Calculated properties

Compound & Symmetry & Case & Method & Emission peak energy for radiative hole capture in charge state 0 [eV] \\
\hline
Pb2ZrTiO6 & R3m & antimony incorporated on the titanium sublattice & DD-RSH-CAM & 2.39 \\